DFT results

transition-state theory on rev-vdW-DF2//r2SCAN+rVV10 (no better than guessing on published processes) gives the initial uptake of bis(ethylcyclopentadienyl)ruthenium after the inhibitor 3-hexyne (100 Pa; a full layer wherever it stays) on clean Ru(0001) vs. methylated amorphous SiO$_2$ as a proxy for SiOCH, with Si-CH$_3$ and OH densities of 2.8 and 1.4 nm⁻² (partial pressure of the precursor: 10 Pa) (remark: this method missed its lab check on sticking probabilities; first steps on ideal surfaces, not a film's selectivity; one patch of a glass that a learned potential made; the limits are for a further step that takes 1 s or no time; the slab may have a lower form; this approach missed its lab check on selectivity; uptake on Ru(0001) is rough; uptake on SiOCH may be too high) a lower limit of log_10[R$_{uptake}$(Ru(0001))/R$_{uptake}$(SiOCH)] at 150 °C of -0.8 and an upper limit of the common logarithm of the uptake rate on Ru(0001) divided by that on SiOCH, 150 °C of 2.2.